Calculated properties

- short-circuited Mo(110)/Pca2_1-Hf0.5Zr0.5O2(001)/Mo(110) heterostructure, 8 cation planes thick, ordered alloy, bcc Mo strained to fit the film, abrupt single-domain model, polarization counted from cubic fluorite, polarized from bottom to top, with one added H atom between cation planes 7 and 8 from the bottom, one per 79 Å², neutral cell, planes counted from the interface that the polarization points away from: r²SCAN+rVV10 (remark: not checked against measurements) N(EF) in cation plane 7 0.0075 per eV per cation, N(EF) in cation plane 8 0.16 per eV per cation
- monoclinic ZrO2, Ca_{Zr}-V_{O} pair, charge +1, spin 1/2, on the O site with 3 Zr at a mean 2.09 Å, about C1 symmetry, nucleus: Zr with 7 O at 2.03 to 2.27 Å, 2.15 Å from the atom with the most spin: DD-PBE0 on HSE06 geometries (remark: this charge is never the stable one; the isotropic part lacks core polarization) b(⁹¹Zr) (axial hf coupling, A∥ = a + 2b) 0.35 MHz
- amorphous In-Ga-Zn oxide (In:Ga:Zn = 1:4:1), O atom (bonded to 2 Ga and 1 Zn; 2.66 Å from the defect) at an O vacancy (charge 0; the missing O was bonded to 2 Ga and 1 Zn; nearest metals Ga at 1.6 Å, Zn at 1.7 Å, Ga at 2.2 Å, Ga at 2.6 Å and In at 3.3 Å): LAK on r²SCAN geometries (remark: such values missed their lab check; a learned potential made the glass) electric quadrupole coupling constant C_Q of the O-17 nucleus 5.24 MHz
- electron-attachment-induced ligand dissociation of gaseous NbF5(py) into NbF5⁻ and py, py: pyridine: B2GP-PLYP-D3(BJ)//ωB97X-D3(BJ) (remark: not checked against measurements) thermodynamic threshold energy at 0 K -0.46 eV
- Ru_3 adsorbed on TMS-functionalized α-cristobalite SiO2(101) (2.4 O-TMS and 2.4 OH groups per nm²), lowest heaped or upright form: r²SCAN+rVV10 (remark: may include a change of the surface itself; an atom lies within the surface) shortest intracluster Ru–Ru distance 2.28 Å, shortest distance to a surface H atom 2.13 Å, Bader charge transfer from the cluster to the support (positive when the cluster loses electrons) 0.20 e, cluster net spin magnetic moment from Hirshfeld analysis 5.7 μB, cluster–substrate binding energy excluding the relaxation of the detached cluster (positive = bound) 1.85 eV
- c-In2O3, As_{O} defect, charge +3, As relaxed off the site, like an interstitial beside a vacancy, no free-carrier scattering, 1e20 defects/cm³: PBEsol (partly with r²SCAN force constants) + T-matrix and Boltzmann transport (remark: the same calculation in r2SCAN missed its lab check on dopants that give free carriers; the defect's scattering is probably a little low) lattice thermal conductivity at 300 K with defect scattering from force-constant changes only 7.17 W/m·K
- reaction Mo((CH3)3CN)2(N(CH3)2)2* → Mo(CH3C(CH2)(CH3)N)((CH3)3CN)(N(CH3)2)2* + H* on Si-terminated tetragonal MoSi2(112) precovered with 19.4 Mo per nm², 1.65 nm² cell: r²SCAN+rVV10//rev-vdW-DF2 (remark: the same calculation in rev-vdW-DF2 missed its lab check on clean surfaces' barriers) apparent activation energy relative to the gas-phase reactant -6.29 eV
- non-crystalline Ga-Zn oxide of metal composition Ga:Zn = 1:1, Zn atom (bonded to 4 O; 3.97 Å from the defect) at interstitial H (charge +1; as a hydroxyl; nearest metals Ga at 2.4 Å, Zn at 2.6 Å, Ga at 3.2 Å, Zn at 3.4 Å and Zn at 3.6 Å): LAK on r²SCAN geometries (remark: such values missed their lab check; a learned potential made the glass; includes a lasting rearrangement of the glass) ⁶⁷Zn quadrupolar coupling constant C_Q 21.4 MHz
- a-Ga2O3, O atom (neighbours Ga at 1.84 Å (which has 4 O), Ga at 1.92 Å (4 O), Ga at 1.95 Å (4 O)), defect-free, quenched sample 7, rearranged to a lower form, 1 eV broadening, energy scale calibrated to ZnO's measured peak: r²SCAN with half a core hole (remark: not checked against measurements; a learned potential made the glass) maximum cross-section σ_max of the 1st of 3 O K-edge absorption peaks 1.55 Mb, peak absorption cross section at the oxygen K edge (2nd peak out of 3) 0.62 Mb, σ_abs at the 3rd of 3 O K-edge peaks 0.55 Mb
- gaseous RuBr2(CO)3, name: dibromotricarbonylruthenium: binary-encounter-Bethe (BEB) theory on G0W0 levels//ωB97X-D3(BJ) (remark: not checked against measurements) maximum total electron-impact ionization cross section 22.8 Å², electron impact energy at maximum σ_ion 74 eV
- CaSi (space group Cmcm), O_{i}-V_{Ca} pair: RPBE + defect scattering theory (remark: not checked against measurements; only metastable, as the same atoms are lower as a pair) direction-averaged residual resistivity per atomic percent in the dilute limit 51.5 μΩ cm per at.%
- Si, Sn_{Si}-Zn_{Si} pair, net spin 1 μB at charge -1 and 0 μB at charge -2: DD-r²SCAN (remark: such values missed their lab check) spectral width of the emission at T = 0 K (h⁺ capture, initial q = -2) 0.13 eV
- HfN (space group Fm-3m), Sc_{Hf} defect: r²SCAN net Bader charge of scandium 1.73 e, μ(Sc) 0 μB, relaxation volume -0.6 Å³, minimum Sc-N distance 2.26 Å
- AlN, Zn_{Al}-Zr_{Al} pair, charge +1, spin 1/2, about Cs symmetry, nucleus: N with 4 Al at 1.89 to 1.90 Å, 2.92 Å from the atom with the most spin: HSE06 atomic p spin population ρp (PAW sphere) 0.034 electrons
- Ta2AlC (space group P63/mmc), vacancy-mediated migration of In, on Al's site, paired with a vacancy of Al: r²SCAN (remark: not checked against measurements) binding energy of the solute–vacancy pair (positive values mean binding) 0.12 eV
- O-site Cl dopant in amorphous InGaZnO (In/Ga/Zn = 1/1/2), mean over sites: HSE06 (remark: a learned potential made the glass; not checked against measurements; the sites that gave a value needn't be typical) Fermi level, counted upwards from the conduction band minimum, at which the ion takes two electrons and parts into a neutral O vacancy and a distant ion (charge +1) 0.34 eV
- NbP (space group I41md), free-standing 1.09 nm thick (112) film, 10 atomic layers, unlike faces with the top one Nb-terminated, with 3.4 N atoms/nm² adsorbed in an ordered layer on the top face, 300 K, current along [11-1]: PBEsol on rescaled r²SCAN geometries (remark: not checked against measurements; functionals differ widely on its moments; very sensitive to the Fermi level) ballistic conductance per unit width for a Fermi level shift of -0.2 eV 1.53 G₀/nm, ballistic conductance per unit width for a Fermi level shift of -0.1 eV 2.03 G₀/nm, ballistic conductance per unit width for a Fermi level shift of +0.1 eV 2.99 G₀/nm, ballistic conductance per unit width for a Fermi level shift of +0.2 eV 3.22 G₀/nm
- aqueous cleavage of the Si-N bond of SiCl(OH)2-NHSiH3 (a cluster model of nitride with leftover Cl) by H2PO4⁻, 3 further explicit waters, etchant at 1 mol/L, associative path: LC-ωPBE-D3(BJ)/SMD//B3LYP-D4 (remark: this method missed its lab check; the change with temperature is unreliable; ωB97M-V's Si-N barriers are far below those from measured etch rates) log10 k (Eyring, per bond, k in s⁻¹, 80 °C, 1 M etchant) 7.6, log10 k (Eyring, per bond, k in s⁻¹, 160 °C, 1 M etchant) 6.6
- subsurface interstitial P under the Mo(110) surface, 1.8 P atoms/nm², most stable site up to 2.15 Å deep: r²SCAN+rVV10 on rescaled rev-vdW-DF2 geometries (remark: the same calculation in rev-vdW-DF2 missed its lab check on pure metals; metastable, as a structure with a displaced host atom lies over 1 eV lower) P absorption energy E_abs referenced to gas-phase PH3 − 3/2 H2 (negative values are exothermic) 4.26 eV, relative energy vs. surface P 6.80 eV
- gaseous ScF, name: scandium monofluoride: binary-encounter-Bethe (BEB) theory on G0W0 levels//ωB97X-D3(BJ) (remark: not checked against measurements; spin-contaminated) total cross section for ionization by electron impact at 50 eV 5.83 Å², total cross section for ionization by electron impact at 70 eV 5.99 Å², total cross section for ionization by electron impact at 100 eV 5.80 Å², total cross section for ionization by electron impact at 200 eV 4.69 Å², total cross section for ionization by electron impact at 500 eV 2.85 Å², total cross section for ionization by electron impact at 1000 eV 1.76 Å²
- hydroxylated rutile SnO2(110) with terminal OH groups at 4.7 per nm² and bridging OH groups at 4.7 per nm², O atom (in C2H3O2; bonded to C, and to Sn of the surface) of the adsorbed product of the step OH* + AcOH → OAc* + H2O, coverage 0.78 per nm²: HSE06 ΔSCF on r²SCAN+rVV10 geometries (remark: not checked against measurements; the product may have lower forms) O 1s BE shift (reference: O attached to C in AcOH vapor) -1.02 eV
- oxygen adatom on CO-precovered iridium (111) (7.8 × 10¹⁴ CO per cm²), 1.03 nm² cell: r²SCAN+rVV10//rev-vdW-DF2 (remark: the same calculation in rev-vdW-DF2 missed its lab check on clean surfaces) ΔE_form (ref. H2O(g) and H2(g)) 0.67 eV, coverage-induced change in adsorption energy from the clean surface (positive if weaker) 0.24 eV
- non-crystalline In-Ga oxide of metal composition In:Ga = 1:2, Ga atom (bonded to 4 O at 1.82 to 1.86 Å), defect-free, quenched sample 5: LAK on r²SCAN geometries (remark: such values missed their lab check; a learned potential made the glass) ⁷¹Ga quadrupolar coupling constant C_Q -15.0 MHz
- aminated monoclinic HfO2(001), with 3.8 bridging NH2 and 3.8 bridging OH per nm², then modified (added HF: 0.9 per nm²), recoil ejection of Hf(NH3) from the surface, kick along the outward normal to the group Hf(NH3) as a whole, which has 5 Hf-O and 1 Hf-F bonds to the surface and whose Hf lies 2.72 Å below the highest atom, 1.06 nm² cell at 0 K, one trajectory after a recoil of 19.27 eV: r²SCAN molecular dynamics (remark: may be off, as the trajectory didn't conserve energy well) net potential-energy increase ΔEp after 412.73 fs 13.42 eV, net potential-energy increase ΔEp after 442.15 fs 12.52 eV